Calculated properties

Crystal, Space group, Case, Theory, Theoretical energy band gap [eV]
Ti5Ru6Al, Immm, "(001) surface, 6.4 Å film", r²SCAN, 0.00